DFT results

| crystal | symmetry | functional | result |
|---|---|---|---|
| monoclinic Br2 Cs6 F1 I3 | C2/m | r2SCAN+rVV10 | 5p-projected electron count per Cs site in the occupied bands 6.0; cesium 5p band centre (filled states only, valence band top at zero) -7.04 eV; 5p-projected electron count per I site in the occupied bands 5.7; iodine 5p band centre (filled states only, valence band top at zero) -0.38 eV; 4p-projected electron count per Br site in the occupied bands 5.8; bromine 4p band centre (filled states only, valence band top at zero) -1.10 eV |
| tetragonal In1 Mg8 | I4/mmm | DFT-r2SCAN | lightness (L*) 96; CIE 1976 a* coordinate 0.00; CIE b* 0.00; C* (CIELAB color) 0.00 |